Computed values

Q: What does r2SCAN meta-GGA give for delta-SrSiO3?
A: The shear modulus is 36 GPa and the Young's modulus is 93 GPa.